{"compound": "Hf5W", "space_group": "No. 65", "method": "GGA-PBEsol", "near-Fermi-level density of states (DOS, window half-width ≈ 0.4 eV) [states/eV per atom]": 1.128}
{"compound": "ZrV6Mn2", "space_group": "No. 12", "method": "GGA-PBEsol", "near-Fermi-level density of states (DOS, window half-width ≈ 0.4 eV) [states/eV per atom]": 1.072}
{"compound": "Zr3SeTe5", "space_group": "No. 156", "system": "neutral H_i, calculated in a cell of 36 atoms", "method": "r2SCAN+D3(BJ)", "near-Fermi-level density of states (DOS, window half-width ≈ 0.4 eV) [states/eV per atom]": 0.241}
{"compound": "ZrTi3Zn8", "space_group": "No. 156", "method": "r2SCAN+D3(BJ)", "near-Fermi-level density of states (DOS, window half-width ≈ 0.4 eV) [states/eV per atom]": 0.433, "degree of spin polarisation around EF [%]": -7.62, "highest spin moment of any atom [Bohr magnetons]": 1.410}
{"compound": "Ca2RhPdN", "space_group": "P4/mmm", "system": "neutral Pd-on-Ca antisite, 40-atom cell", "method": "GGA-PBEsol", "near-Fermi-level density of states (DOS, window half-width ≈ 0.4 eV) [states/eV per atom]": 0.447}
{"compound": "BaRh6Ge4", "space_group": "No. 187", "system": "neutral Vac_Ge (9-fold site), calculated in a cell of 33 atoms", "method": "SOGGA", "near-Fermi-level density of states (DOS, window half-width ≈ 0.4 eV) [states/eV per atom]": 0.689}
{"compound": "Sn2Si6C7Ge", "space_group": "No. 8", "system": "N_C (site 2 of 7), 1-in-14 replacement", "method": "rev-vdW-DF2", "near-Fermi-level density of states (DOS, window half-width ≈ 0.4 eV) [states/eV per atom]": 0.117}
{"compound": "CaPd2Sn", "space_group": "No. 33", "method": "GGA-PBEsol", "near-Fermi-level density of states (DOS, window half-width ≈ 0.4 eV) [states/eV per atom]": 0.467}
{"compound": "Sc2HfN3", "space_group": "No. 164", "system": "C_N (next to 3 Hf and 3 Sc), 1-in-12 replacement", "method": "HSE06", "near-Fermi-level density of states (DOS, window half-width ≈ 0.4 eV) [states/eV per atom]": 0.130}
{"compound": "HfTiMoCu", "space_group": "No. 99", "system": "neutral Mo_Hf, calculated in a cell of 32 atoms", "method": "r²SCAN", "near-Fermi-level density of states (DOS, window half-width ≈ 0.4 eV) [states/eV per atom]": 0.874}
{"compound": "Nb3Au2", "space_group": "No. 139", "system": "Ca_Au, 1-in-10 replacement", "method": "LDA", "near-Fermi-level density of states (DOS, window half-width ≈ 0.4 eV) [states/eV per atom]": 0.687}
{"compound": "Ta3Nb2TiC6", "space_group": "No. 2", "system": "B_C (next to 2 Nb, 3 Ta and 1 Ti), 1-in-12 replacement", "method": "HSE06", "near-Fermi-level density of states (DOS, window half-width ≈ 0.4 eV) [states/eV per atom]": 0.276}
{"compound": "GaB3N2P2", "space_group": "No. 8", "system": "neutral Vac_P (next to 2 B), calculated in a cell of 32 atoms", "method": "LDA", "near-Fermi-level density of states (DOS, window half-width ≈ 0.4 eV) [states/eV per atom]": 0.150}
{"compound": "Ta2WMoSe8", "space_group": "No. 1", "system": "S_Se (site 7 of 8), 1-in-16 replacement", "method": "rVV10", "near-Fermi-level density of states (DOS, window half-width ≈ 0.4 eV) [states/eV per atom]": 0.513}
{"compound": "φ-AgIn2", "system": "Na_Ag, 25% Na doping", "method": "TM", "near-Fermi-level density of states (DOS, window half-width ≈ 0.4 eV) [states/eV per atom]": 0.383}
{"compound": "Sc3Ni2Ga", "space_group": "No. 123", "method": "r²SCAN", "near-Fermi-level density of states (DOS, window half-width ≈ 0.4 eV) [states/eV per atom]": 0.617}
{"compound": "LaIr2Ge2", "space_group": "No. 129", "system": "neutral Vac_Ge (4-fold site), calculated in a cell of 30 atoms", "method": "EV93", "near-Fermi-level density of states (DOS, window half-width ≈ 0.4 eV) [states/eV per atom]": 0.554}
{"compound": "Ta2Nb4C3", "space_group": "No. 8", "system": "W_Nb (site 4 of 4), 1-in-12 replacement", "method": "MS0", "near-Fermi-level density of states (DOS, window half-width ≈ 0.4 eV) [states/eV per atom]": 0.346}
{"compound": "Ba3CaLa2N4", "space_group": "No. 6", "method": "rev-vdW-DF2", "near-Fermi-level density of states (DOS, window half-width ≈ 0.4 eV) [states/eV per atom]": 0.324, "ΔH_mix relative to Ca2LaN2 (R-3m) and Ba2LaN2 (R-3m) [meV/atom]": 7.980}
{"compound": "RhCu2", "space_group": "No. 164", "system": "Co_Rh, 1-in-9 replacement", "method": "r2SCAN+rVV10", "near-Fermi-level density of states (DOS, window half-width ≈ 0.4 eV) [states/eV per atom]": 0.642, "degree of spin polarisation around EF [%]": -16.32, "total spin magnetic moment of the cell [Bohr magnetons]": 3.917, "highest spin moment of any atom [Bohr magnetons]": 2.058}
{"compound": "Ir6InAl", "space_group": "No. 123", "system": "Au_Ir (next to 4 In and 8 Ir), 1-in-24 replacement", "method": "LDA", "near-Fermi-level density of states (DOS, window half-width ≈ 0.4 eV) [states/eV per atom]": 0.978}
{"compound": "V4SnC2Se", "space_group": "No. 187", "system": "Si_C, 1-in-8 replacement", "method": "HSE06", "near-Fermi-level density of states (DOS, window half-width ≈ 0.4 eV) [states/eV per atom]": 0.372}
{"compound": "U2PN2", "space_group": "No. 164", "system": "Sb_P, 1-in-6 replacement", "method": "GGA-PBEsol", "near-Fermi-level density of states (DOS, window half-width ≈ 0.4 eV) [states/eV per atom]": 1.731, "degree of spin polarisation around EF [%]": 36.98, "highest spin moment of any atom [Bohr magnetons]": 0.710}
{"compound": "Hf4AlP", "space_group": "No. 97", "system": "Ti_Hf, 1-in-16 replacement", "method": "GGA-PBEsol", "near-Fermi-level density of states (DOS, window half-width ≈ 0.4 eV) [states/eV per atom]": 0.519}